First-principles data

We ran RPBE//rev-vdW-DF2 on the reaction CH3CHC(O)CCHCHC* → CH3CC(O)CCHCHC* + H* on Ir(111) and found that its activation energy (Ea) relative to the adsorbed reactant state is 0.43 eV. We ran r2SCAN+rVV10//rev-vdW-DF2 on the reaction CH3NH* → CH3* + NH* on Si/Ti-terminated C54-TiSi2(131) (axes a < b < c) (remark: the same calculation in rev-vdW-DF2 missed its lab check) and found that its activation energy (Ea) relative to the adsorbed reactant state is 1.26 eV. When the reaction Ti(CH3CH(CH3)O)4(NH2)* → Ti(CH3CH(CH3)O)4(NH)* + H* on N/Ti-terminated TiN(100) is calculated with r2SCAN+rVV10//rev-vdW-DF2 (remark: the same calculation in rev-vdW-DF2 missed its lab check), the activation energy (Ea) relative to the adsorbed reactant state is 1.42 eV. We ran optB88-vdW//rev-vdW-DF2 on splitting of chemisorbed SiH₃Br into adsorbed SiH₃ and a bromine adatom on Si-terminated NbSi₂(10-12) (remark: the same calculation in rev-vdW-DF2 missed its lab check; it probably has a faster way to split) and found that its activation energy (Ea) relative to the adsorbed reactant state is 0.14 eV and its TS energy vs. gas-phase reactant is -0.71 eV. We ran rev-vdW-DF2 on the elementary step RhCl(PF₃)₂* → RhCl(PF₃)* + PF₃* on Rh(111) at an Cl precoverage of 6.4 nm⁻² (slab cell with a surface area of 1.57 nm²) (remark: this method missed its lab check on clean surfaces' barriers; the saddle has no imaginary mode on a rigid slab; the saddle is mainly another motion than the bond's breaking) and found that its activation energy (Ea) relative to the adsorbed reactant state is 1.29 eV and its TS energy shift, covered minus clean surface, gas-referenced is 2.57 eV. We ran rev-vdW-DF2 on the surface reaction Al(C₂H₅)F₂_ads → AlF₂_ads + C₂H₅_ads at the Al/Ir-terminated (110) surface of IrAl (remark: this method missed its lab check; the saddle has no imaginary mode on a rigid slab; an earlier saddle may be higher) and found that its activation energy (Ea) relative to the adsorbed reactant state is 0.18 eV and its TS energy vs. gas-phase reactant is -1.95 eV. We ran RPBE//rev-vdW-DF2 on the reaction Al(CH3CH(CH2)CH3)2(iPr-amd)* → Al(CH3CH(CH2)CH3)(iPr-amd)* + CH3CH(CH2)CH3* on Al/Co-terminated CoAl(110) (iPr-amd: N,N'-diisopropylacetamidinate) (remark: further bonds break past the saddle; the reactant is unbound in this method, so this means little) and found that its activation energy (Ea) relative to the adsorbed reactant state is 0.07 eV. We ran r2SCAN+rVV10//rev-vdW-DF2 on the reaction RuCp2* → Ru(cyclo[CCHCHCHCH])(Cp)* + H* on Ru(10-11) (remark: the same calculation in rev-vdW-DF2 missed its lab check) and found that its activation energy (Ea) relative to the adsorbed reactant state is 0.38 eV and its TS energy vs. gas-phase reactant is -1.28 eV.